| formula | case | theory | remark | ¹⁷O quadrupole coupling C_Q (eQV_zz/h) [MHz] |
|---|---|---|---|---|
| amorphous Ga-Zn-O with Ga:Zn = 1:1 | O atom (bonded to 1 Ga and 3 Zn; 3.82 Å from the defect) at an O vacancy holding one H (charge -1; as H on metal; the missing O was bonded to 2 Ga and 2 Zn; nearest metals Ga at 1.5 Å, Ga at 1.6 Å, Zn at 1.9 Å, Zn at 2.4 Å and Zn at 2.9 Å) | HSE06 on r2SCAN geometries | such values missed their lab check; a learned potential made the glass; metals trap two of the electrons, and in HSE06 such forms are almost never as stable as charge +1 | -3.85 |